the reaction 5 Ti(N(CH3)2)4(g) + 6 SiH3Cl(g) → Ti5Si3(s) + 3 SiH2Cl2(g) + 20 CH3NCH2(g) + 16 H2(g) | r²SCAN+rVV10//rev-vdW-DF2 (remark: this method missed its lab check, putting depositions too far uphill) | reaction energy from total electronic energies: 28.97 eV | reaction free energy at 200 °C with each gas at 1 bar: 7.25 eV | reaction free energy at 300 °C with each gas at 1 bar: 3.46 eV | reaction free energy at 400 °C with each gas at 1 bar: -0.36 eV
reaction of Ir(CH₂CHCH₂)(CO)₃(g) with 3 O₂(g) to give Ir(s), 3 CO₂(g), 3 CO(g) and 5/2 H₂(g) | RPBE//rev-vdW-DF2 (remark: this method missed its lab check, putting depositions too far uphill) | reaction energy from total electronic energies: -9.88 eV | reaction free energy at 200 °C with each gas at 1 bar: -13.01 eV | reaction free energy at 300 °C with each gas at 1 bar: -13.56 eV | reaction free energy at 400 °C with each gas at 1 bar: -14.11 eV
reaction Ni(tmeda)Cl2(g) + SiH4(g) → Ni(s) + tmeda(g) + SiCl2(g) + 2 H2(g), tmeda: tetramethylethylenediamine | r²SCAN+rVV10//rev-vdW-DF2 (remark: this method missed its lab check, putting depositions too far uphill) | reaction energy from total electronic energies: 1.50 eV | reaction free energy at 200 °C with each gas at 1 bar: -0.17 eV | reaction free energy at 300 °C with each gas at 1 bar: -0.48 eV | reaction free energy at 400 °C with each gas at 1 bar: -0.78 eV
reaction Ni(acac)2(g) + 5 AlH(CH3)2(g) → NiAl3(s) + 2 Al(acac)(CH3)2(g) + 5/2 H2(g) + 6 CH3(g), acac: acetylacetonate | RPBE//rev-vdW-DF2 (remark: this method missed its lab check, putting depositions too far uphill) | reaction energy from total electronic energies: 2.29 eV | reaction free energy at 200 °C with each gas at 1 bar: -0.22 eV | reaction free energy at 300 °C with each gas at 1 bar: -0.67 eV | reaction free energy at 400 °C with each gas at 1 bar: -1.12 eV